Calculated properties

GGA-PBEsol predicts that site-exchange disorder in CoSi in P2_13 (long-range order parameter 0.50, where 1 is ordered and 0 random, begun with parallel moments) (remark: the lattice partly rebuilt itself on relaxing; a cell changed shape, which a film might not allow; not fully relaxed) has a site-averaged absolute magnetic moment of 0.03 μ_B and a maximum absolute atomic magnetic moment of 1.12 μ_B.